First-principles data

crystal & space group & theory & surface energy [J/m²] \\
\hline
(211) pyrochlore lutetium titanate surface & - & DFT (r2SCAN) & 1.71 \\
(0001) Re2C surface & P6_3/mmc, no. 194 & r2SCAN+rVV10 & 3.65 \\